TiSi2 (space group Fddd), randomly placed V atoms on Ti sites, 11.9 per 100 lattice sites, or 36% of the Ti sites
functional: GGA-PBEsol
minimum interatomic distance r_min for V-V pairs: 3.10 Å
minimum interatomic distance r_min for V-Ti pairs: 3.10 Å
minimum interatomic distance r_min for V-Si pairs: 2.46 Å
minimum interatomic distance r_min for Ti-Ti pairs: 3.08 Å
minimum interatomic distance r_min for Ti-Si pairs: 2.49 Å
minimum interatomic distance r_min for Si-Si pairs: 2.45 Å